compound & symmetry & case & method & remark & formation energy [eV per atom] \\
\hline
trigonal strontium nickel platinum oxide Sr$_2$NiPtO$_6$ & P$\bar{3}$m1 & - & PBEsol & - & -1.68 \\
triclinic calcium magnesium molybdenum nitride CaMgMo$_2$N$_6$ & P1 & - & LDA & doubtful: it includes the strain energy of another functional's geometry & -0.81 \\
orthorhombic TaSi$_3$C$_4$ & Amm2 & - & r²SCAN & - & -0.04 \\
monoclinic niobium telluride Nb$_2$Te$_9$ & C2/c & - & PET-OMat-S (machine-learned potential) & doubtful: it includes the strain energy of another functional's geometry & -0.29 \\
cubic calcium manganese fluoride CaMnF$_6$ & Fm$\bar{3}$m & - & HSE06 & doubtful: it includes the strain energy of another functional's geometry & -3.08 \\
orthorhombic nickel tin arsenide Ni$_5$SnAs$_2$ & Immm & - & optB86b-vdW & doubtful: it includes the strain energy of another functional's geometry & -0.25 \\
rhombohedral KBiSTe & R3m & R3m order with 50% unlike pairs & HSE06 & - & -0.71 \\
monoclinic intermetallic TiNbPt$_{10}$ & C2/m & - & BEEF-vdW & doubtful: it includes the strain energy of another functional's geometry & -0.51 \\
rhombohedral intermetallic LaNiPd$_3$In & R3m & - & r²SCAN & doubtful: it includes the strain energy of another functional's geometry & -0.60 \\
monoclinic intermetallic MnPt$_2$Pd$_8$ & C2/m & spins ferromagnetic & N12 & doubtful: it includes the strain energy of another functional's geometry & -0.08 \\
rhombohedral platinum telluride Pt$_3$Te$_2$ & R32 & - & HSE06 & doubtful: it includes the strain energy of another functional's geometry & -0.41 \\
MgMn4Se2Te3 & I-4m2 & spins ferromagnetic & TM & doubtful: it includes the strain energy of another functional's geometry & -0.28 \\